Relaxed structures from a DFT study of Te on Si's site at the 90° Shockley partial in Si (Fd-3m)

They can include metastable forms and reference structures, such as a clean host or a free molecule. Learned potentials proposed many of the starting structures, and made any amorphous part.

The defect in the dipole's cell (Si575Te, charge +1, net moment 1 μB), relaxed in r2SCAN:
576
Lattice="18.8433 -18.9121 -0.0004 21.0148 18.9121 -0.0003 0 0 15.3992" pbc="T T T"
Si 16.449 -12.99 0.041
Si 23.083 -12.984 0.045
Si 18.667 -12.203 0.038
Si 25.256 -12.146 0.041
Si 11.926 -9.858 0.031
Si 18.633 -9.843 -0.001
Si 7.472 -6.652 0.047
Si 9.703 -5.789 0.044
Si 30.663 3.444 0.013
Si 30.692 5.839 0.016
Si 32.937 6.651 0.039
Si 26.247 9.061 0
Si 28.485 9.863 0.028
Si 15.173 12.154 0.031
Si 21.76 12.203 0.029
Si 17.361 12.951 0.014
Si 23.973 12.997 0.042
Si 17.301 15.298 0.01
Si 21.009 -16.149 0.094
Si 16.554 -15.347 0.081
Si 9.695 -3.373 0.066
Si 31.859 -2.944 0.074
Si 5.074 -2.747 0.101
Si 38.064 -0.415 0.137
Si 35.349 2.758 0.08
Si 8.641 2.898 0.129
Si 4.341 3.574 0.098
Si 23.88 15.356 0.08
Si 19.462 16.136 0.073
Si 2.493 0.407 0.178
Si 4.747 -0.391 0.253
Si 32.13 -0.677 0.406
Si 9.088 0.62 0.53
Si 11.356 0.628 1.426
Si 15.736 -0.4 1.696
Si 28.884 -0.427 1.742
Si 24.656 0.404 1.727
Si 19.889 -3.55 1.837
Si 13.145 -3.478 1.825
Si 26.462 -3.542 1.845
Si 15.444 -2.746 1.824
Si 22.125 -2.74 1.833
Si 22.395 -0.39 1.769
Si 17.996 0.39 1.763
Si 18.274 2.739 1.823
Si 24.948 2.751 1.838
Si 11.769 2.91 1.787
Si 20.508 3.545 1.837
Si 27.241 3.495 1.847
Si 13.983 3.595 1.808
Si 14.045 5.934 1.848
Si 15.266 -9.876 1.925
Si 21.947 -9.837 1.922
Si 28.511 -9.798 1.873
Si 17.503 -9.079 1.917
Si 24.144 -9.023 1.915
Si 30.72 -6.791 1.869
Si 17.544 -6.71 1.879
Si 24.17 -6.676 1.881
Si 13.08 -5.859 1.878
Si 19.779 -5.912 1.874
Si 26.379 -5.89 1.866
Si 28.678 -2.79 1.865
Si 20.622 5.904 1.872
Si 27.318 5.873 1.889
Si 16.253 6.696 1.87
Si 22.853 6.698 1.883
Si 9.679 6.799 1.865
Si 16.279 9.039 1.909
Si 22.894 9.061 1.917
Si 11.893 9.806 1.869
Si 18.476 9.84 1.915
Si 25.124 9.849 1.929
Si 17.695 -16.14 2.01
Si 19.894 -15.346 2.011
Si 19.785 -12.991 1.967
Si 15.271 -12.264 1.958
Si 21.983 -12.193 1.963
Si 10.807 -9.03 1.953
Si 10.824 -6.625 1.956
Si 32.911 -6.029 1.974
Si 6.318 -5.885 1.978
Si 32.838 -3.705 2.042
Si 6.248 -3.513 2.014
Si 35.041 -3.011 1.978
Si 8.468 -2.649 2.026
Te 34.48 -0.48 1.964
Si 31.703 2.648 1.996
Si 5.436 2.769 2.034
Si 34.06 3.37 1.998
Si 7.563 3.662 2.041
Si 34.047 5.797 1.967
Si 7.501 5.994 1.971
Si 29.575 6.64 1.952
Si 29.598 9.04 1.954
Si 18.452 12.194 1.952
Si 25.107 12.219 1.962
Si 20.649 12.988 1.962
Si 20.556 15.342 2.003
Si 22.746 16.149 2.014
Si 1.431 -0.402 2.099
Si 39.042 0.416 2.088
Si 5.811 0.423 2.203
Si 31.061 0.354 2.195
Si 8.089 -0.311 2.389
Si 12.37 -0.307 3.42
Si 14.662 0.402 3.597
Si 27.788 0.37 3.634
Si 12.024 -2.649 3.741
Si 19.069 -0.406 3.695
Si 25.578 -0.395 3.708
Si 21.322 0.404 3.705
Si 14.988 2.746 3.725
Si 10.768 3.76 3.737
Si 18.626 -9.852 3.846
Si 25.219 -9.823 3.844
Si 14.157 -9.062 3.845
Si 20.841 -9.056 3.84
Si 27.415 -9.048 3.801
Si 14.191 -6.678 3.806
Si 20.87 -6.699 3.804
Si 27.415 -6.728 3.789
Si 29.634 -6.055 3.788
Si 16.444 -5.91 3.798
Si 23.082 -5.894 3.8
Si 29.641 -3.75 3.774
Si 16.544 -3.546 3.755
Si 23.176 -3.541 3.766
Si 18.805 -2.757 3.758
Si 25.391 -2.749 3.759
Si 28.299 2.691 3.811
Si 21.591 2.755 3.761
Si 17.21 3.533 3.751
Si 23.848 3.549 3.769
Si 17.317 5.889 3.791
Si 23.957 5.911 3.805
Si 10.773 6.065 3.778
Si 12.991 6.741 3.777
Si 19.531 6.691 3.801
Si 26.208 6.684 3.819
Si 19.57 9.049 3.836
Si 12.994 9.062 3.798
Si 15.197 9.82 3.842
Si 21.783 9.844 3.847
Si 21.006 -16.152 3.944
Si 16.536 -15.36 3.92
Si 16.439 -13.001 3.886
Si 23.078 -12.991 3.894
Si 18.658 -12.211 3.883
Si 25.25 -12.156 3.889
Si 11.92 -9.866 3.872
Si 7.473 -6.654 3.897
Si 9.704 -5.79 3.893
Si 9.697 -3.374 3.915
Si 35.33 2.742 3.936
Si 30.632 3.422 3.944
Si 4.338 3.569 3.947
Si 30.676 5.822 3.906
Si 32.925 6.639 3.888
Si 26.247 9.062 3.851
Si 28.486 9.861 3.88
Si 15.171 12.152 3.894
Si 21.76 12.203 3.884
Si 17.349 12.974 3.886
Si 23.972 12.996 3.892
Si 23.88 15.355 3.933
Si 19.448 16.147 3.935
Si 31.763 -2.871 3.974
Si 5.074 -2.748 3.951
Si 37.982 -0.412 4.012
Si 2.493 0.404 4.032
Si 8.643 2.898 3.978
Si 17.279 15.33 3.966
Si 4.748 -0.392 4.103
Si 35.763 0.429 4.188
Si 31.171 -0.618 4.369
Si 9.093 0.621 4.378
Si 11.359 0.628 5.275
Si 28.957 -0.643 5.36
Si 15.736 -0.4 5.548
Si 17.997 0.388 5.616
Si 24.57 0.421 5.642
Si 11.769 2.911 5.637
Si 28.513 -9.795 5.723
Si 30.729 -6.788 5.722
Si 17.55 -6.699 5.729
Si 24.145 -6.705 5.729
Si 13.081 -5.86 5.727
Si 19.781 -5.907 5.726
Si 26.349 -5.941 5.712
Si 26.394 -3.61 5.685
Si 13.146 -3.479 5.674
Si 19.885 -3.549 5.691
Si 28.601 -2.928 5.672
Si 15.444 -2.746 5.674
Si 22.117 -2.741 5.691
Si 22.342 -0.388 5.657
Si 18.274 2.737 5.674
Si 24.923 2.762 5.707
Si 20.508 3.544 5.69
Si 27.212 3.521 5.731
Si 13.983 3.595 5.658
Si 14.045 5.934 5.698
Si 20.622 5.903 5.723
Si 16.252 6.694 5.721
Si 22.853 6.698 5.735
Si 9.681 6.801 5.715
Si 11.897 9.808 5.723
Si 13.077 -13.021 5.819
Si 19.776 -12.999 5.815
Si 15.306 -12.217 5.807
Si 21.974 -12.203 5.811
Si 21.934 -9.851 5.771
Si 15.285 -9.846 5.774
Si 17.517 -9.062 5.767
Si 10.808 -9.034 5.801
Si 24.13 -9.046 5.765
Si 10.825 -6.627 5.804
Si 32.907 -5.983 5.812
Si 6.319 -5.885 5.827
Si 27.307 5.89 5.755
Si 7.503 5.995 5.82
Si 29.568 6.648 5.822
Si 16.279 9.036 5.761
Si 29.597 9.046 5.812
Si 22.895 9.06 5.768
Si 18.475 9.84 5.765
Si 25.124 9.849 5.781
Si 18.449 12.193 5.808
Si 25.109 12.218 5.812
Si 20.645 12.994 5.812
Si 17.683 -16.148 5.854
Si 19.883 -15.353 5.857
Si 32.848 -3.649 5.879
Si 6.251 -3.514 5.863
Si 34.979 -2.769 5.87
Si 8.471 -2.649 5.875
Si 1.427 -0.403 5.947
Si 39.031 0.408 5.936
Si 31.925 2.68 5.859
Si 5.438 2.77 5.882
Si 34.157 3.52 5.853
Si 7.565 3.664 5.89
Si 20.551 15.35 5.859
Si 22.744 16.15 5.864
Si 34.575 -0.431 6.017
Si 5.818 0.424 6.048
Si 8.093 -0.311 6.236
Si 32.285 0.341 6.166
Si 12.371 -0.307 7.271
Si 28.007 0.315 7.344
Si 14.663 0.403 7.449
Si 25.717 -0.398 7.493
Si 27.416 -6.731 7.639
Si 29.636 -6.054 7.638
Si 16.446 -5.907 7.65
Si 29.638 -3.75 7.61
Si 16.543 -3.544 7.608
Si 23.186 -3.535 7.618
Si 18.802 -2.757 7.614
Si 25.405 -2.744 7.602
Si 12.025 -2.649 7.591
Si 19.052 -0.404 7.562
Si 21.294 0.408 7.584
Si 14.986 2.747 7.576
Si 28.372 2.662 7.613
Si 21.582 2.758 7.62
Si 17.209 3.53 7.601
Si 23.838 3.557 7.634
Si 10.768 3.76 7.588
Si 17.317 5.885 7.639
Si 10.773 6.065 7.628
Si 12.992 6.74 7.628
Si 12.995 9.06 7.649
Si 16.448 -12.993 7.737
Si 23.078 -12.991 7.742
Si 18.664 -12.205 7.734
Si 25.25 -12.157 7.739
Si 11.923 -9.852 7.727
Si 18.631 -9.845 7.697
Si 25.218 -9.824 7.694
Si 14.162 -9.053 7.696
Si 20.845 -9.052 7.691
Si 27.416 -9.05 7.652
Si 7.474 -6.65 7.749
Si 14.192 -6.672 7.658
Si 20.875 -6.694 7.656
Si 23.088 -5.891 7.651
Si 9.706 -5.79 7.742
Si 30.703 5.802 7.745
Si 23.953 5.917 7.662
Si 19.53 6.69 7.65
Si 26.203 6.694 7.681
Si 32.937 6.662 7.741
Si 19.57 9.047 7.684
Si 26.246 9.069 7.707
Si 15.193 9.831 7.685
Si 21.783 9.845 7.695
Si 28.486 9.866 7.735
Si 15.165 12.166 7.728
Si 21.761 12.204 7.73
Si 17.341 12.992 7.729
Si 23.973 12.997 7.74
Si 21.007 -16.152 7.789
Si 16.547 -15.353 7.772
Si 9.698 -3.374 7.764
Si 31.767 -2.881 7.816
Si 5.077 -2.746 7.798
Si 35.348 2.755 7.781
Si 8.642 2.899 7.829
Si 30.707 3.385 7.765
Si 4.339 3.57 7.795
Si 17.252 15.344 7.776
Si 23.884 15.356 7.779
Si 19.426 16.156 7.781
Si 4.757 -0.39 7.946
Si 37.942 -0.401 7.85
Si 2.507 0.407 7.868
Si 35.675 0.398 7.896
Si 31.323 -0.599 8.199
Si 9.093 0.621 8.227
Si 11.358 0.628 9.125
Si 29.067 -0.608 9.176
Si 15.73 -0.4 9.404
Si 24.668 0.405 9.446
Si 26.43 -3.582 9.529
Si 13.145 -3.477 9.526
Si 19.893 -3.544 9.542
Si 28.647 -2.892 9.513
Si 15.443 -2.746 9.527
Si 22.128 -2.737 9.54
Si 22.404 -0.388 9.486
Si 17.988 0.39 9.479
Si 18.268 2.739 9.528
Si 24.958 2.752 9.541
Si 11.768 2.911 9.487
Si 20.501 3.547 9.544
Si 27.259 3.489 9.547
Si 13.981 3.597 9.509
Si 15.29 -9.84 9.625
Si 21.943 -9.842 9.621
Si 28.514 -9.795 9.574
Si 17.522 -9.056 9.617
Si 24.139 -9.035 9.615
Si 30.733 -6.786 9.572
Si 17.554 -6.694 9.58
Si 24.16 -6.691 9.579
Si 13.082 -5.857 9.579
Si 19.787 -5.903 9.577
Si 26.367 -5.92 9.56
Si 14.043 5.937 9.551
Si 20.618 5.904 9.574
Si 27.326 5.869 9.59
Si 16.252 6.694 9.566
Si 22.848 6.703 9.588
Si 9.68 6.801 9.566
Si 16.279 9.036 9.599
Si 22.893 9.064 9.618
Si 11.898 9.81 9.574
Si 18.475 9.842 9.61
Si 25.121 9.856 9.632
Si 18.45 12.194 9.641
Si 17.699 -16.142 9.7
Si 19.895 -15.346 9.705
Si 13.086 -13.015 9.668
Si 19.785 -12.991 9.664
Si 15.314 -12.21 9.657
Si 21.982 -12.196 9.661
Si 10.809 -9.026 9.654
Si 10.825 -6.622 9.657
Si 32.914 -5.985 9.658
Si 6.318 -5.88 9.676
Si 32.861 -3.652 9.72
Si 6.251 -3.51 9.711
Si 34.993 -2.766 9.705
Si 8.471 -2.649 9.724
Si 39.057 0.413 9.745
Si 31.954 2.659 9.716
Si 5.436 2.77 9.732
Si 34.174 3.527 9.695
Si 7.563 3.664 9.741
Si 7.502 5.995 9.671
Si 29.585 6.634 9.658
Si 29.603 9.039 9.656
Si 25.108 12.223 9.662
Si 20.646 12.994 9.655
Si 20.553 15.349 9.691
Si 22.746 16.15 9.706
Si 1.44 -0.401 9.775
Si 34.628 -0.419 9.841
Si 5.818 0.425 9.897
Si 8.094 -0.311 10.087
Si 32.349 0.319 10.058
Si 12.364 -0.306 11.123
Si 28.073 0.32 11.194
Si 25.769 -0.392 11.339
Si 14.654 0.403 11.3
Si 25.429 -2.734 11.449
Si 12.022 -2.649 11.442
Si 19.08 -0.404 11.404
Si 21.339 0.404 11.418
Si 14.984 2.746 11.426
Si 10.767 3.76 11.438
Si 18.638 -9.838 11.547
Si 25.222 -9.819 11.545
Si 14.166 -9.049 11.546
Si 20.853 -9.045 11.542
Si 27.419 -9.042 11.502
Si 14.195 -6.669 11.508
Si 20.884 -6.688 11.506
Si 27.424 -6.722 11.489
Si 29.644 -6.042 11.488
Si 16.449 -5.904 11.5
Si 23.099 -5.882 11.501
Si 29.655 -3.736 11.461
Si 16.548 -3.542 11.458
Si 23.204 -3.526 11.466
Si 18.809 -2.754 11.463
Si 28.391 2.668 11.463
Si 21.595 2.756 11.461
Si 17.205 3.535 11.453
Si 23.853 3.548 11.467
Si 17.313 5.891 11.489
Si 23.958 5.911 11.504
Si 10.772 6.066 11.48
Si 12.989 6.746 11.482
Si 19.528 6.691 11.5
Si 26.209 6.685 11.513
Si 19.57 9.046 11.529
Si 12.992 9.069 11.505
Si 26.247 9.064 11.549
Si 15.199 9.817 11.528
Si 21.782 9.847 11.545
Si 21.007 -16.149 11.64
Si 16.565 -15.34 11.62
Si 16.46 -12.982 11.586
Si 23.08 -12.988 11.594
Si 18.674 -12.197 11.584
Si 25.252 -12.153 11.59
Si 11.926 -9.847 11.577
Si 7.472 -6.648 11.595
Si 9.704 -5.79 11.594
Si 9.696 -3.373 11.616
Si 5.076 -2.745 11.648
Si 35.372 2.767 11.619
Si 30.725 3.388 11.606
Si 4.339 3.572 11.647
Si 30.712 5.806 11.591
Si 32.945 6.667 11.589
Si 28.485 9.869 11.574
Si 15.181 12.145 11.562
Si 21.761 12.205 11.576
Si 17.353 12.98 11.569
Si 23.973 12.999 11.59
Si 17.273 15.331 11.6
Si 23.883 15.358 11.625
Si 19.444 16.151 11.618
Si 31.793 -2.893 11.665
Si 38.021 -0.399 11.671
Si 2.503 0.408 11.711
Si 35.799 0.423 11.656
Si 8.641 2.9 11.679
Si 4.753 -0.39 11.794
Si 31.372 -0.614 12.076
Si 9.088 0.622 12.08
Si 11.353 0.628 12.977
Si 29.123 -0.592 13.055
Si 15.734 -0.399 13.247
Si 22.429 -0.386 13.336
Si 17.995 0.391 13.315
Si 24.704 0.404 13.296
Si 11.767 2.91 13.337
Si 28.515 -9.788 13.426
Si 30.73 -6.76 13.434
Si 17.558 -6.691 13.43
Si 24.168 -6.685 13.43
Si 13.081 -5.859 13.429
Si 19.792 -5.899 13.426
Si 26.375 -5.91 13.411
Si 26.444 -3.571 13.382
Si 13.144 -3.477 13.376
Si 19.902 -3.541 13.391
Si 28.66 -2.868 13.361
Si 15.443 -2.745 13.375
Si 22.141 -2.733 13.389
Si 18.273 2.74 13.373
Si 24.956 2.754 13.384
Si 20.508 3.546 13.388
Si 27.245 3.501 13.379
Si 13.981 3.595 13.358
Si 14.044 5.933 13.398
Si 20.621 5.905 13.421
Si 27.32 5.877 13.432
Si 16.25 6.697 13.419
Si 22.853 6.698 13.432
Si 9.681 6.806 13.417
Si 11.894 9.829 13.431
Si 13.097 -13.005 13.517
Si 19.784 -12.99 13.517
Si 15.322 -12.204 13.507
Si 21.982 -12.193 13.513
Si 15.294 -9.835 13.475
Si 21.946 -9.839 13.472
Si 17.525 -9.053 13.467
Si 10.81 -9.03 13.505
Si 24.142 -9.029 13.465
Si 10.825 -6.624 13.508
Si 32.935 -6.023 13.493
Si 6.317 -5.883 13.526
Si 32.903 -3.706 13.539
Si 35.021 -2.786 13.521
Si 34.192 3.539 13.536
Si 7.503 5.998 13.522
Si 29.574 6.656 13.488
Si 16.278 9.039 13.454
Si 22.894 9.061 13.466
Si 29.598 9.051 13.497
Si 18.479 9.832 13.458
Si 25.124 9.849 13.478
Si 18.457 12.18 13.482
Si 25.107 12.219 13.511
Si 20.65 12.99 13.505
Si 20.561 15.345 13.534
Si 17.696 -16.14 13.556
Si 19.894 -15.345 13.56
Si 6.248 -3.512 13.563
Si 8.468 -2.649 13.576
Si 1.452 -0.399 13.63
Si 34.765 -0.423 13.555
Si 39.074 0.417 13.595
Si 31.972 2.694 13.565
Si 5.436 2.772 13.583
Si 7.564 3.666 13.591
Si 22.751 16.15 13.556
Si 5.808 0.425 13.75
Si 32.56 0.383 13.785
Si 8.086 -0.311 13.938
Si 12.368 -0.306 14.971
Si 28.124 0.341 15.074
Si 14.66 0.403 15.147
Si 19.071 -0.404 15.244
Si 25.802 -0.393 15.201
Si 27.437 -6.697 15.343
Si 16.446 -5.908 15.348
Si 29.658 -3.644 15.337
Si 16.545 -3.544 15.306
Si 23.211 -3.524 15.317
Si 18.806 -2.755 15.308
Si 25.44 -2.731 15.305
Si 12.022 -2.649 15.291
Si 21.324 0.406 15.251
Si 14.987 2.747 15.274
Si 28.361 2.695 15.297
Si 21.594 2.756 15.309
Si 17.209 3.534 15.301
Si 23.853 3.548 15.315
Si 10.767 3.759 15.288
Si 17.316 5.89 15.339
Si 10.772 6.064 15.328
Si 12.991 6.74 15.327
Si 12.995 9.061 15.347
Si 25.229 -9.808 15.395
Si 14.162 -9.056 15.396
Si 20.85 -9.047 15.392
Si 27.427 -9.024 15.353
Si 14.193 -6.674 15.359
Si 20.884 -6.689 15.355
Si 29.65 -5.975 15.351
Si 23.1 -5.881 15.35
Si 35.876 0.435 15.392
Si 23.958 5.911 15.353
Si 19.531 6.692 15.35
Si 26.21 6.682 15.365
Si 19.57 9.049 15.384
Si 15.197 9.822 15.387
Si 21.784 9.844 15.395
